First-principles data

DD-r2SCANH with spin-orbit coupling run on rosiaite-type calcium metaantimonate finished: bandgap difference (lowest direct − fundamental, DD-r2SCANH) = 0.30 eV
DD-r2SCANH with spin-orbit coupling run on Cd3Zn2TeSe4 in Imm2 finished: bandgap difference (lowest direct − fundamental, DD-r2SCANH) = 0.00 eV